Simulation summary

We ran BLYP on AuAl$_8$ in I4/mmm and found that its average DOS within approximately ±0.2 eV of the Fermi level is 0.332 states/eV per atom.

We ran HSEsol on L21 Ni$_2$CuSn ((111) biaxial strain, ε = -3%) and found that its average DOS within approximately ±0.2 eV of the Fermi level is 0.341 states/eV per atom, its avg. Fermi velocity v$_F$ is 9.472 10⁵ m/s, its strain energy per atom is 25.96 meV per atom and its average in-plane normal stress (+ tensile, − compressive) is -11.35 GPa.

We ran DFT-LDA on Pd$_7$Al in I4/mmm and found that its average DOS within approximately ±0.2 eV of the Fermi level is 1.112 states/eV per atom.

We ran DFT (PBEsol) on Ag$_5$Al$_4$ in Immm ((010) biaxial strain, ε = +2.4%) and found that its average DOS within approximately ±0.2 eV of the Fermi level is 0.347 states/eV per atom, its strain energy per atom is 3.811 meV per atom and its average in-plane normal stress (+ tensile, − compressive) is 1.886 GPa.

When SnMo$_2$Se$_2$Te$_4$ in P3m1 is calculated with rVV10, the average DOS within approximately ±0.2 eV of the Fermi level is 0.249 states/eV per atom.

When U2Co2Ga in P4/mbm is calculated with PBEsol+SOC (remark: doubtful), the average DOS within approximately ±0.2 eV of the Fermi level is 1.861 states/eV per atom.

When HfCrIr$_6$ in P4/mmm is calculated with DFT-LDA, the average DOS within approximately ±0.2 eV of the Fermi level is 0.647 states/eV per atom, the spin polarization near the Fermi level is 15.63 %, the Hill shear modulus is 207.1 GPa, the isotropic Young's modulus in the Voigt–Reuss–Hill (VRH) scheme is 517.8 GPa, the single-crystal elastic constant C11 is 625.0 GPa and the single-crystal elastic constant C12 is 150.0 GPa.

When η-AuSn4 in Ccce is calculated with DFT-LDA (remark: doubtful: the k-mesh, or the interpolation on it, may be too coarse), the average DOS within approximately ±0.2 eV of the Fermi level is 0.414 states/eV per atom.